With r²SCAN+rVV10//rev-vdW-DF2, we obtain for SiBrI* on Si-terminated t-WSi₂(112) (remark: the same calculation in rev-vdW-DF2 missed its lab check) a ΔEf [HBr(g)/SiH₄(g)/HI(g)/H₂(g) reference] of -2.65 eV.

Calculations on adsorbed BO on Ru(101̄5) with rev-vdW-DF2 (remark: this method missed its lab check) yield a formation energy E_f with respect to gaseous BH₃, H₂O and H₂ of -3.13 eV.

With RPBE//rev-vdW-DF2, we obtain for Al(N(CH3)2)(Me-amd) adsorbed on Al/Ni-terminated NiAl(110) (Me-amd: N,N'-dimethylacetamidinate) (remark: the same calculation in rev-vdW-DF2 missed its lab check) a formation energy w.r.t. Al(s) + CH₄(g) + NH₃(g) + H₂(g) of 5.68 eV.

With r²SCAN+rVV10//rev-vdW-DF2, we obtain for SiF₂N(CH₃)₂ adsorbed at the (011) face of IrSi with Si termination (axis convention b < a < c) (remark: the same calculation in rev-vdW-DF2 missed its lab check) a formation energy with gas-phase CH₄, NH₃, SiH₄, HF and H₂ molecules as reference of -3.89 eV.

Calculations on substitutional N at the O site in a-InGaZnO with In:Ga:Zn = 2:1:1 (O site, host distances d(O–Ga) = 1.86, 1.88 Å, d(O–Zn) = 2.10 Å, d(O–In) = 2.14 Å, EF = E_CBM, μ = ½E(N₂) and ½E(O₂)) with DD-PBE0 (remark: a learned potential made the glass; not checked against measurements, and a related check on crystals missed; one site in one model) yield an E^f (q = +1) of 5.90 eV and an E^f (q = -1) of 3.24 eV.

Calculations on SiF adsorbed on Si-terminated TaSi2(10-12) with optB88-vdW//rev-vdW-DF2 (remark: the same calculation in rev-vdW-DF2 missed its lab check) yield a formation energy E_f with respect to gaseous HF, SiH₄ and H₂ of -1.67 eV.

With RPBE//rev-vdW-DF2, we obtain for Al(CH3)Cp adsorbed on Al-terminated θ-CuAl2(001) (remark: the same calculation in rev-vdW-DF2 missed its lab check; a bond is so stretched that an adsorbate may be little more than its pieces) a formation energy, ΔE_form, using solid Al, CH₄ gas and H₂ gas as references of 7.22 eV.

Calculations on molecular N₂ trapped interstitially in an amorphous In/Ga/Zn oxide, In:Ga:Zn = 10:1:1 (at a site beside a void where it rests at charge 0 as an N2 molecule, with N bonded to In at 2.61 Å, In at 2.63 Å, and N bonded to Zn at 2.23 Å, Fermi level at the conduction band minimum, against N2 gas) with HISS (remark: a learned potential made the glass; not checked against measurements; without dispersion; one site in one model) yield an E^f (q = 0) of 1.42 eV.

Calculations on Co(iPr-amd) adsorbed on Co/Si-terminated CoSi(100) (iPr-amd: N,N'-diisopropylacetamidinate) with r²SCAN+rVV10//rev-vdW-DF2 (remark: the same calculation in rev-vdW-DF2 missed its lab check; the energy of spin polarization is rev-vdW-DF2's; the slab's lower magnetic state isn't used) yield a formation energy w.r.t. Co(s) + CH₄(g) + NH₃(g) + H₂(g) of 6.34 eV.

With r²SCAN+rVV10//rev-vdW-DF2, we obtain for Si-terminated TiSi(210) (lattice constants b < c < a) with adsorbed CH₂ (remark: the same calculation in rev-vdW-DF2 missed its lab check) a formation energy referenced to gas-phase CH₄ and H₂ of 0.70 eV.

Calculations on adsorbed CH₃N(C)CHCNC on Co(0001) with r²SCAN+rVV10//rev-vdW-DF2 (remark: the same calculation in rev-vdW-DF2 missed its lab check) yield a formation energy E_f with respect to gaseous CH₄, NH₃ and H₂ of 8.48 eV.

With rev-vdW-DF2, we obtain for cyclo[CH₂CH₂CH₂CH₂CH₂CH]* on Al-terminated RuAl(100) (remark: this method missed its lab check) a formation energy referenced to gas-phase CH₄ and H₂ of 3.67 eV.

Calculations on NH adsorbed on the Mo(110) surface with 7.1 preadsorbed NH per nm² (supercell area of 1.12 nm²) with RPBE//rev-vdW-DF2 (remark: the same calculation in rev-vdW-DF2 missed its lab check on clean surfaces; the layer rearranges into a higher form than its reference, and a lower one may exist; the layer has a lower arrangement that the search missed; the search may have missed a lower arrangement of the layer) yield a formation energy referenced to gas-phase NH₃ and H₂ of -0.50 eV and a ΔE_ads relative to the clean surface (positive = weaker adsorption) of 0.47 eV.

Calculations on CH3C adsorbed on Si-terminated ZrSi2(021) (axes c < a < b) with RPBE//rev-vdW-DF2 (remark: the same calculation in rev-vdW-DF2 missed its lab check) yield a formation energy referenced to gas-phase CH₄ and H₂ of 2.09 eV.

With r²SCAN+rVV10//rev-vdW-DF2, we obtain for CH₂CC on Ni-terminated δ-Ni₂Si(100), axes b < a < c (remark: the same calculation in rev-vdW-DF2 missed its lab check) a formation energy referenced to gas-phase CH₄ and H₂ of 4.61 eV.

Calculations on one excess H2O in molecular or dissociated (2 OH) form in a-InGaZnO (In/Ga/Zn = 3/1/1) (mean over sites beside voids, Fermi level at the conduction band minimum, against water vapour) with HSE (remark: a learned potential made the glass; not checked against measurements, and a related check on crystals missed; without dispersion) yield a formation energy (charge 0, as two hydroxyls) of -0.90 eV and a formation energy (charge 0, as a whole molecule) of -0.42 eV.